Simulation summary

- ZnHg3CdS5 (Cm), Hg(S)^0 defect (site 1 of 5), simulation box of 30 atoms: HSE06 (remark: doubtful) net spin magnetization integrated over the cell 0.000 μB
- AgSn2InTe4 (P2/m), neutral Ag vacancy, 32-atom cell: r2SCAN density of states within about 0.4 eV of the Fermi energy 0.371 states/eV per atom
- Sc4BBi2 (I4/mmm), (001) surface, 15.0 Å film: PBEsol WF 3.07 eV
- TaZr2S6 (C2/m), 2D sheet, 1-layer: rVV10 (remark: doubtful) WF 5.40 eV
- Ca2Ag5Zn5 (Pmmm), neutral Ca vacancy (next to 6 Ag and 12 Zn), 24-atom cell, from the pure elements: PBEsol defect formation enthalpy ΔH_f 2.58 eV
- Ga3AlAu3CuZr4 (R3m): PBEsol K_0 127 GPa
- AlInCu2O4 (Pmma): HSE06 calculated widest DOS gap near the Fermi level E_F 2.372 eV, calculated E_gap (HOMO-LUMO) 2.372 eV
- CoCr2Ge (F-43m): PBEsol (remark: doubtful) density of states within about 0.4 eV of the Fermi energy 0.959 states/eV per atom, spin polarisation in the vicinity of the Fermi level 66.50 %, largest single-site spin moment (m_max) 1.560 μB
- SrBiAs (Cmcm), (001) surface, 4.3 Å film: optB88-vdW WF 4.12 eV
- Sc4AsTe3 (I4/mmm), P(Te) defect (site 1 of 2), 1-in-12 replacement: r2SCAN density of states within about 0.4 eV of the Fermi energy 0.565 states/eV per atom
- WFr2OCl5 (I4mm), (100) surface, 14.3-Å-thick slab: r2SCAN WF 4.48 eV
- Pd2B (Pnnm), Mo(Pd) defect, 1-in-16 replacement: r2SCAN+SOC (remark: doubtful: it includes the strain energy of another functional's geometry) substitutional energy 1.67 eV
- AlCuTi2 (Pmmm): r2SCAN length of lattice vector a 2.870 Å, lattice constant b 3.942 Å, cell length c 10.61 Å
- MgC2 (P42/mnm), Se substituting for C, 1 in 32: HSE06 calculated widest DOS gap near the Fermi level E_F 1.772 eV, calculated E_gap (HOMO-LUMO) 1.257 eV, net spin magnetization integrated over the cell 2 μB, largest single-site spin moment (m_max) 0.730 μB
- NiAg2Al4 (I4mm), neutral Al vacancy (next to 4 Ni), 35-atom cell: PBEsol density of states within about 0.4 eV of the Fermi energy 0.402 states/eV per atom
- Ni2TiMgSb2 (I-42d), Co(Ni) defect, 1-in-8 replacement: r2SCAN+rVV10 substitutional energy 0.68 eV